## interstitial H in non-crystalline In-Hf oxide of metal ratio In:Hf = 5:1
HSE06 (relaxed in HSE06) results
remark: a learned potential made the glass; not checked against measurements; leaves out levels buried in the valence band; some of its traps are shallow in r2SCAN, and may ionise in a larger cell
σ(ε$_{KS}$) of the filled defect level over sites, charge -1, OH group with two trapped electrons nearby: 0.27 eV

## interstitial H in non-crystalline In-Si oxide of metal ratio In:Si = 5:1
HSE results
remark: a learned potential made the glass; not checked against measurements; leaves out levels buried in the valence band; some of its traps are shallow in r2SCAN, and may ionise in a larger cell
σ(ε$_{KS}$) of the filled defect level over sites, charge -1, OH group with two trapped electrons nearby: 0.37 eV

## an O vacancy in amorphous Ga-Sn-Zn oxide (Ga:Sn:Zn = 1:2:4)
HISS results
remark: a learned potential made the glass; leaves out levels buried in the valence band; some of its traps are shallow in r2SCAN, and may ionise in a larger cell
site-to-site standard deviation of the filled Kohn-Sham defect level, q = 0: 0.44 eV

## O vacancy occupied by a single H atom in amorphous In-Ga-Sn-O (In:Ga:Sn = 1:1:1)
HSE results
remark: a learned potential made the glass; not checked against measurements; leaves out levels buried in the valence band; some of its traps are shallow in r2SCAN, and may ionise in a larger cell
site-to-site standard deviation of the filled Kohn-Sham defect level, q = -1: 0.63 eV